formula	symmetry	system	theory	result
Hf4AuZnN2 (11-20)	#187	6.4 Å thick film	GGA-PBEsol	electronic DOS in a window of about ±0.2 eV centered on the Fermi energy 0.725 states/eV per atom
Pd5Ni	#123	-	HISS	electronic DOS in a window of about ±0.2 eV centered on the Fermi energy 0.393 states/eV per atom; near-EF spin polarization -58.87 %; highest spin moment of any atom 1.468 Bohr magnetons